Simulation summary

Calculations on a neutral C interstitial in C [Fmmm, #69] (cell size N_atoms = 24) with HSEsol (remark: doubtful) yield a net spin moment of the cell of 1.926 μB.
With PBE+D3(BJ), we obtain for a neutral Cl monovacancy in CdCl2 [R-3m, #166] (cell size N_atoms = 48) a net spin moment of the cell of 1 μB and a largest spin moment on one atom of 0.063 μB.
Calculations on a substitutional Ta impurity at the W site in WMoO6 [P4cc, #103] (substitution level 1/4) with r2SCAN (remark: doubtful: the moment doesn't fit the electron count, so bands are partly filled on this k-mesh) yield a net spin moment of the cell of 0.556 μB and a largest spin moment on one atom of 0.070 μB.
With PBEsol, we obtain for a neutral Cu-on-Ti antisite in TiCuAl [P3m1] (27-atom cell) (remark: doubtful: the moment doesn't fit the electron count, so bands are partly filled on this k-mesh) a net spin moment of the cell of 0.739 μB and a largest spin moment on one atom of 0.076 μB.
Calculations on a neutral N monovacancy (next to 1 Al and 3 Y) in Y2AlN3 [R3, #146] (cell size N_atoms = 24) with PBE yield a net spin moment of the cell of 0.999 μB and a largest spin moment on one atom of 0.170 μB.
Calculations on a neutral Zn monovacancy (site 2 of 4) in CdZn4O5 [Cm, #8] (cell size N_atoms = 30) with LDA (remark: doubtful: the moment doesn't fit the electron count, so bands are partly filled on this k-mesh) yield a net spin moment of the cell of 1.79 μB and a largest spin moment on one atom of 0.353 μB.
With PBEsol, we obtain for a neutral Al vacancy (site 3 of 3) in Zn2InAl3O8 [P1] (28-atom cell) a net spin moment of the cell of 2.999 μB and a largest spin moment on one atom of 0.447 μB.
With PBEsol, we obtain for a substitutional Cu impurity at the Zn site (site 2 of 2) in Cd2HgZn2S5 [R3m, #160] (substitution level 1/8) (remark: doubtful: the moment doesn't fit the electron count, so bands are partly filled on this k-mesh) a net spin moment of the cell of 0.555 μB and a largest spin moment on one atom of 0.209 μB.
Calculations on a neutral Ba monovacancy in Ba2TiSnO6 [Fm-3m, #225] (cell size N_atoms = 30) with PBEsol (remark: doubtful: the moment doesn't fit the electron count, so bands are partly filled on this k-mesh) yield a net spin moment of the cell of 0.947 μB and a largest spin moment on one atom of 0.075 μB.
Calculations on a neutral Zn monovacancy in K4ZnP2 [R-3m, #166] (cell size N_atoms = 28) with r2SCAN yield a net spin moment of the cell of 2 μB and a largest spin moment on one atom of 0.294 μB.
Calculations on Zr substituting for Y in M'-YTaO4 [P2/c] (1 in 4) with AM05 (remark: doubtful) yield a net spin moment of the cell of 0.414 μB and a largest spin moment on one atom of 0.145 μB.
Calculations on C substituting for N (site 1 of 4) in α-Si3N4 [P31c] (1 in 16) with PBE+D3(BJ) yield a net spin moment of the cell of 1 μB and a largest spin moment on one atom of 0.360 μB.
Calculations on a neutral Se-on-W antisite (site 2 of 3) in W3MoS5Se3 [P3m1] (36-atom cell) with PBE+D3(BJ) yield a net spin moment of the cell of 0.088 μB and a largest spin moment on one atom of 0.026 μB.
With r2SCAN, we obtain for a substitutional Ge impurity at the Ga site (site 3 of 5) in InGa5P6 [P3m1, #156] (substitution level 1/15) (remark: doubtful) a net spin moment of the cell of 0.250 μB and a largest spin moment on one atom of 0.037 μB.
With PBE, we obtain for a substitutional Hf impurity at the La site (site 1 of 3) in Cs3La3Si2I4 [Cc, #9] (substitution level 1/6) a net spin moment of the cell of 1 μB and a largest spin moment on one atom of 0.136 μB.
Calculations on a substitutional I impurity at the Te site in a sheet of BiSbSe2Te (25% I doping) with PW91 (remark: doubtful: the moment doesn't fit the electron count, so bands are partly filled on this k-mesh) yield a net spin moment of the cell of 0.554 μB and a largest spin moment on one atom of 0.032 μB.
Calculations on a neutral O monovacancy in CrOCl [Pmmn, #59] (cell size N_atoms = 24) with r2SCAN+rVV10 yield a net spin moment of the cell of 24 μB and a largest spin moment on one atom of 2.952 μB.
With r2SCAN+D3(BJ)-ATM, we obtain for a neutral F monovacancy in fluorite CaF2 (cell size N_atoms = 24) a net spin moment of the cell of 1 μB and a largest spin moment on one atom of 0.030 μB.
With vdW-DF-C09, we obtain for a substitutional Si impurity at the Ga site (site 4 of 4) in Ga4TeSeS2 [P3m1, #156] (substitution level 1/16) (remark: doubtful) a net spin moment of the cell of 0.099 μB and a largest spin moment on one atom of 0.016 μB.
With PBEsol, we obtain for a substitutional Cu impurity at the Zn site in Cs3ZnBr5 [I4/mcm, #140] (substitution level 1/4) a net spin moment of the cell of 1.001 μB and a largest spin moment on one atom of 0.422 μB.
Calculations on a neutral Te-on-Cu antisite defect in Na2Cu2TeO6 [C2/m, #12] (cell size N_atoms = 33) with r2SCAN+rVV10 (remark: doubtful: the moment doesn't fit the electron count, so bands are partly filled on this k-mesh) yield a net spin moment of the cell of 0.571 μB and a largest spin moment on one atom of 0.591 μB.
Calculations on a substitutional In impurity at the Pb site in B1 PbS (12.5% In doping) with HSEsol (remark: doubtful) yield a net spin moment of the cell of 0.000 μB and a largest spin moment on one atom of 0.000 μB.
With PBEsol, we obtain for a substitutional C impurity at the N site (next to 2 Al and 2 Ga) in GaAl2N3 [Cmc21, #36] (substitution level 1/18) a net spin moment of the cell of 0.999 μB and a largest spin moment on one atom of 0.264 μB.
With LDA, we obtain for a neutral Ga-on-Se antisite defect (site 1 of 2) in Ga4TeSe2S [P3m1, #156] (cell size N_atoms = 32) (remark: doubtful: the moment doesn't fit the electron count, so bands are partly filled on this k-mesh) a net spin moment of the cell of 0.765 μB and a largest spin moment on one atom of 0.216 μB.
Calculations on a neutral H interstitial defect in Fe [Fm-3m, #225] (cell size N_atoms = 27) with PBEsol (remark: doubtful) yield a net spin moment of the cell of 0.195 μB and a largest spin moment on one atom of 0.120 μB.
Calculations on a substitutional Fe impurity at the Ga site in GaP (substitution level 1/16) with RPBE (remark: doubtful: the moment doesn't fit the electron count, so bands are partly filled on this k-mesh) yield a net spin moment of the cell of 4.761 μB and a largest spin moment on one atom of 3.167 μB.
With LDA, we obtain for a substitutional P impurity at the Se site in Al2SeS [P-6m2, #187] (substitution level 1/18) a net spin moment of the cell of 0.964 μB and a largest spin moment on one atom of 0.119 μB.
With PBEsol, we obtain for a neutral Ge monovacancy (next to 1 Ge and 3 Si) in SiGe [P1, #1] (cell size N_atoms = 36) (remark: doubtful: the moment doesn't fit the electron count, so bands are partly filled on this k-mesh) a net spin moment of the cell of 0.500 μB and a largest spin moment on one atom of 0.089 μB.
Calculations on a neutral Zn-on-In antisite defect in InGaZnO4 [R3m, #160] (cell size N_atoms = 28) with LDA (remark: doubtful: a missing or small moment may come from starting with too little spin, or none) yield a net spin moment of the cell of 0.000 μB and a largest spin moment on one atom of 0.000 μB.
Calculations on a substitutional Zn impurity at the Al site (6-fold site) in andalusite (Al2SiO5) (substitution level 1/8) with PBEsol (remark: doubtful) yield a net spin moment of the cell of 0.499 μB and a largest spin moment on one atom of 0.094 μB.
Calculations on a neutral Mg-on-Mo antisite in Sr2MgMoO6 [I4/m] (40-atom cell) with LDA yield a net spin moment of the cell of 0.000 μB and a largest spin moment on one atom of 0.001 μB.
Calculations on a neutral N monovacancy (site 1 of 8) in GeSi5N8 [Pm, #6] (cell size N_atoms = 28) with PBE yield a net spin moment of the cell of 0.984 μB and a largest spin moment on one atom of 0.213 μB.